KAlSeTe in I2₁2₁2₁ (under uniaxial strain of +2.4% in the [010] direction) was studied in HSE06, where its computed min. direct gap equals 3.306 eV, its E_strained − E_unstrained equals 2.193 meV atom⁻¹ and its tension-positive uniaxial stress equals 0.897 GPa. Within r2SCAN, Mn₂InC₂ in Cmmm (remark: not the ground state; doubtful; without LO-TO splitting) is found to have a highest Γ-point phonon frequency of 1013 cm^-1. Ba₂LuSbO₆ in Fm3̄m was studied in PBEsol (remark: without LO-TO splitting), where its highest Γ-point phonon frequency equals 746 cm^-1. Within r2SCAN, Ti₂VRh₉ in P3̄m1 is found to have a computed energy gap of 0.00 eV.